First-principles data

Compound  Case  Functional  Remark  Solute segregation energy to the lowest-energy site from a substitutional site in bulk Cu (negative if bound) [eV]
Ni at the Cu Σ3 (112)[1-10] symmetric tilt GB (fcc)  1 solute atom per 0.63 nm²  r²SCAN  this method missed its lab check  -0.02